Simulation summary

Compound  Symmetry  Functional  Remark  Energy of mixing ΔE_mix (reference states: GaB3N2P2 and InB3N2P2, both in space group Cm) [meV atom⁻¹]
ordered In0.5Ga0.5B3N2P2  Cm, no. 8  r²SCAN  doubtful: the cell and its end members may not have kept one structure  18.77